Ba3TaO6 (#12), (111) slab, top layer O, then O, O and Ba by r²SCAN -> outward relaxation of surface O atoms relative to the slab center -0.49 Å